Simulation summary

Formula & Space group & System & Theory & Result & experiment \\
\hline
K3MoI6 & #225 & - & DFT (PBE) & reciprocal of the direction-averaged inverse hole effective mass 2.178 m_e; max. atomic spin moment ms 2.255 μ_B & - \\
Pb2CdS3 & #164 & - & DFT-LDA & reciprocal of the direction-averaged inverse hole effective mass 0.226 m_e & - \\
2H-SiC & - & +2.25% [1-100]/[0001] shear strain & DFT (PBEsol) & reciprocal of the direction-averaged inverse hole effective mass 0.687 m_e; strain-induced change in total energy 2.451 meV/atom; σ_shear 3.371 GPa & unstrained SiC (6H, P63mc): hole mass 1 m_e \\
PbZnNCl & #156 & (0001) biaxial strain, ε = +1.5% & TASK & reciprocal of the direction-averaged inverse hole effective mass 1.480 m_e & - \\
K2TeCl3I3 & #160 & - & DFT-LDA & reciprocal of the direction-averaged inverse hole effective mass 0.918 m_e & - \\
ScAlB2N4 & P1 & P1 order with 67% unlike pairs & DFT (PBEsol) & reciprocal of the direction-averaged inverse hole effective mass 1.222 m_e & - \\
ordered Sc0.5In0.5N & #166 & - & DFT (PBE) & reciprocal of the direction-averaged inverse hole effective mass 0.412 m_e; G_VRH 98.11 GPa; VRH Young's modulus 248.2 GPa; stiffness matrix element C11 351.3 GPa; stiffness matrix element C12 102.0 GPa & - \\
ScNbO4 & P21 & on the lattice of AlNbO4 & r2SCAN meta-GGA & reciprocal of the direction-averaged inverse hole effective mass 1.778 m_e & - \\